At the BLYP level, GeMoN<sub>4</sub>Na<sub>2</sub> in No. 82 shows a m<sub>e</sub>* of 0.69 mₑ.
At the HSE06 level, GaSrZn in No. 194 (remark: doubtful: it relaxed to a cell whose proportions differ from the given one's by over 8%) shows a N(E) within ~0.2 eV of E<sub>F</sub> of 0.529 states/eV per atom, a Hill shear modulus of 28.97 GPa, a Hill Young's modulus E<sub>H</sub> of 69.43 GPa, a second-order elastic constant C<sub>11</sub> of 98.82 GPa, a second-order elastic constant C<sub>12</sub> of 18.20 GPa and a second-order elastic constant C<sub>13</sub> of 24.97 GPa.
At the HSE06 level, C<sub>5</sub>Si<sub>3</sub>TiW in No. 156 (-0.8% uniaxial strain along [11-20]) shows an average volume per atom of 11 Å^3/atom.
At the HISS level, D03 Fe<sub>3</sub>Ga (at 4 GPa) shows a magnetic moment per atom of 2.2 μB per atom.
According to evGW@r²SCAN, MgSe<sub>6</sub>Sr<sub>5</sub> in No. 12 has a computed band gap of 3.9 eV.
According to optB88-vdW, AsSSb<sub>3</sub>Te<sub>5</sub> in No. 160 (remark: doubtful: the gap is so narrow that the bands may be inverted) has a m<sub>e</sub>* of 0.23 mₑ.
At the PBEsol level, CoMoRu<sub>4</sub> in No. 146 (+1.6% biaxial strain in the (0001) plane, other dimensions held) shows a softest optical mode frequency at q = 0 (negative if unstable) of 145.4 cm-1.
According to HSE06, ScHf2Rh3 in P4/mmm has an E<sub>f</sub> of -1.1 eV atom⁻¹.
At the r²SCAN level, NbO<sub>5</sub>V in No. 129 (remark: doubtful: it includes the strain energy of another functional's geometry) shows an E<sub>f</sub> of -2.6 eV atom⁻¹.
According to evGW0@r²SCAN, In2Al3P4Sb in Cm has a computed band gap of 1.9 eV.
According to LDA, CHf<sub>3</sub>Zr in No. 221 has a Hill shear modulus of 66.36 GPa, a Hill Young's modulus E<sub>H</sub> of 174.2 GPa, a second-order elastic constant C<sub>11</sub> of 246.2 GPa, a second-order elastic constant C<sub>12</sub> of 109.4 GPa, a second-order elastic constant C<sub>44</sub> of 65.03 GPa and a VRH Poisson's ratio of 0.313.
At the PET-OMAD-S (machine-learned potential) level, C<sub>4</sub>Si<sub>2</sub>TiW in No. 156 (remark: without LO-TO splitting) shows a maximum zone-center phonon frequency (no LO-TO splitting) of 788 cm-1.
According to SCAN, SiGe in Imm2 has a computed minimum vertical band gap of 0.579 eV.
At the r²SCAN level, AlCa<sub>3</sub>Ga<sub>2</sub>NbO<sub>14</sub>Si<sub>2</sub> in No. 5 (-0.5% uniaxial strain along [100]) shows a computed band gap of 4.3 eV.
At the HSE06+D3 level, GaBr2I in C2/m shows a length of lattice vector a of 12.91 Å, a lattice parameter b of 8.074 Å, a unit-cell parameter c of 7.720 Å, a volumetric mass density of 3.606 g/cc, an avg. NN distance r<sub>NN</sub> of 2.373 Å and a conventional unit cell angle β of 125.3 °.
According to PET-MAD-S 1.6 (machine-learned potential), GePb<sub>5</sub>Te<sub>6</sub> in No. 12 (remark: without LO-TO splitting) has a maximum zone-center phonon frequency (no LO-TO splitting) of 111 cm-1.
At the vdW-DF-C09 level, ordered Zr<sub>0.5</sub>Ti<sub>0.5</sub>S<sub>2</sub>Br<sub>2</sub> in No. 5 (remark: doubtful) shows a m<sub>e</sub>* of 1.72 mₑ.
According to PBEsol+D3(BJ), Au<sub>2</sub>SiTe<sub>4</sub>Zn in No. 82 has a computed band gap of 0.0 eV.
At the r²SCAN level, TaTiN in P-3m1 shows a ρ(300 K) of 24 μΩ-cm.
According to PBEsol, Ca<sub>4</sub>F<sub>4</sub>SeTe in No. 65 (remark: doubtful: it relaxed to a cell whose proportions differ from the given one's by over 8%) has an ε(0) of 17.
At the PET-OMAD-S (machine-learned potential) level, Ag<sub>3</sub>Al<sub>2</sub>Cu<sub>3</sub> in No. 189 shows an average volume per atom of 14 Å^3/atom.
At the SCAN level, C<sub>2</sub>Zr<sub>3</sub> in No. 12 (remark: doubtful: it includes the strain energy of another functional's geometry) shows an E<sub>f</sub> of -0.9 eV atom⁻¹.
At the r²SCAN+D3(BJ) level, S<sub>5</sub>SeSn<sub>2</sub>V in No. 156 shows a magnetic moment per atom of 0.1 μB per atom.
At the r²SCAN level, Hf<sub>2</sub>PdSi<sub>2</sub> in No. 71 (at 4.5 GPa) shows an average volume per atom of 16 Å^3/atom.